DFT results

TiN(111) slab with F adatoms filling all the positions that would continue the N sublattice, (dimethylamino)trimethylsilane adsorbed, supercell area of 0.93 nm²; transition-state theory on r2SCAN+rVV10 (remark: not checked against measurements); Arrhenius activation energy of molecular desorption (250 °C): 0.40 eV; log10 of the prefactor of molecular desorption in s⁻¹ (250 °C): 16.7; log10 of the rate constant of molecular desorption in s⁻¹ (150 °C): 11.9; log10 of the rate constant of molecular desorption in s⁻¹ (250 °C): 12.9
bare W(110), tetrakis(dimethylamido)hafnium adsorbed on a full inhibitor layer of hexafluoroacetylacetone (enol) (bound by Hhfac → C5HO2F6* + ½ H2; 2.0 per nm²), 1.48 nm² cell; transition-state theory on r2SCAN+rVV10 (remark: not checked against measurements; with estimated vibrations); Arrhenius activation energy of molecular desorption (250 °C): 0.97 eV; log10 of the prefactor of molecular desorption in s⁻¹ (250 °C): 19.1; log10 of the rate constant of molecular desorption in s⁻¹ (150 °C): 7.6; log10 of the rate constant of molecular desorption in s⁻¹ (250 °C): 9.8; log10 of the rate constant of molecular desorption in s⁻¹ (350 °C): 11.3
a-SiO₂ (4.1 OH/nm²), MoCl5 adsorbed on a full inhibitor layer of (dimethylamino)trimethylsilane (bound by SiMe3(NMe2) + H* → SiC3H9* + C2H7N; 2.8 per nm²), less one molecule per cell,, supercell area of 1.45 nm²; transition-state theory on HSE06-D3(BJ)//r2SCAN+rVV10 (remark: not checked against measurements; one patch of a glass that a learned potential made; the slab has a lower form; with estimated vibrations); Arrhenius activation energy of molecular desorption (400 °C): 0.67 eV; log10 of the rate constant of molecular desorption in s⁻¹ (250 °C): 10.1; log10 of the rate constant of molecular desorption in s⁻¹ (400 °C): 11.6; log10 of the rate constant of molecular desorption in s⁻¹ (550 °C): 12.5
a-Al₂O₃ (7.2 OH/nm²), isopropanol adsorbed, supercell area of 1.11 nm²; transition-state theory on HSE06-D3(BJ)//r2SCAN+rVV10 (remark: not checked against measurements; one patch of a glass that a learned potential made; the slab has a lower form); Arrhenius activation energy of molecular desorption (250 °C): 1.06 eV; log10 of the rate constant of molecular desorption in s⁻¹ (150 °C): 4.6; log10 of the rate constant of molecular desorption in s⁻¹ (250 °C): 7.0; log10 of the rate constant of molecular desorption in s⁻¹ (350 °C): 8.6; log10 of the rate constant of molecular desorption in s⁻¹ (450 °C): 9.8
a-HfO₂ (6.7 OH/nm²), HfCl4 adsorbed on a full inhibitor layer of butylphosphonic acid (bound by BuPO3H2 + OH* → PC4H10O3* + H2O; 3.3 per nm²), less one molecule per cell,, supercell area of 1.19 nm²; transition-state theory on optB88-vdW//r2SCAN+rVV10 (remark: not checked against measurements; one patch of a glass that a learned potential made; with estimated vibrations); Arrhenius activation energy of molecular desorption (250 °C): 1.81 eV; log10 of the rate constant of molecular desorption in s⁻¹ (150 °C): -3.4; log10 of the rate constant of molecular desorption in s⁻¹ (250 °C): 0.8; log10 of the rate constant of molecular desorption in s⁻¹ (350 °C): 3.6
bare Mo(110) surface, Mo(CO)6 adsorbed on a full inhibitor layer of butylamine (bound by BuNH2 → C4H10N* + ½ H2; 5.9 per nm²), less one molecule per cell,, supercell area of 1.54 nm²; transition-state theory on r2SCAN+rVV10 (remark: not checked against measurements; it binds more strongly between the inhibitors; its electronic state is in doubt; with estimated vibrations); Arrhenius activation energy of molecular desorption (250 °C): 0.42 eV; log10 of the prefactor of molecular desorption in s⁻¹ (250 °C): 16.4; log10 of the rate constant of molecular desorption in s⁻¹ (150 °C): 11.4; log10 of the rate constant of molecular desorption in s⁻¹ (250 °C): 12.4; log10 of the rate constant of molecular desorption in s⁻¹ (350 °C): 13.0
O-precovered Ru(0001) (θ = 0.25 ML, hcp hollows, 2×2 structure), tetrakis(ethylmethylamido)hafnium adsorbed, supercell area of 1.01 nm²; transition-state theory on r2SCAN+rVV10 (remark: not checked against measurements; crowded by its periodic images); Arrhenius activation energy of molecular desorption (250 °C): 2.97 eV; log10 of the prefactor of molecular desorption in s⁻¹ (250 °C): 23.4; log10 of the rate constant of molecular desorption in s⁻¹ (150 °C): -11.9; log10 of the rate constant of molecular desorption in s⁻¹ (250 °C): -5.1; log10 of the rate constant of molecular desorption in s⁻¹ (350 °C): -0.6; log10 of the rate constant of molecular desorption in s⁻¹ (450 °C): 2.7
hydroxylated monoclinic ZrO2(-111), with 4.5 bridging OH per nm², HfCl4 adsorbed on a full inhibitor layer of (dimethylamino)trimethylsilane (bound by SiMe3(NMe2) + H* → SiC3H9* + C2H7N; 3.0 per nm²), less one molecule per cell,, 1.33 nm² cell; transition-state theory on ωB97M-V//r2SCAN+rVV10 (remark: not checked against measurements; with estimated vibrations); Arrhenius activation energy of molecular desorption (250 °C): 2.49 eV; log10 of the rate constant of molecular desorption in s⁻¹ (150 °C): -12.4; log10 of the rate constant of molecular desorption in s⁻¹ (250 °C): -6.7; log10 of the rate constant of molecular desorption in s⁻¹ (350 °C): -2.8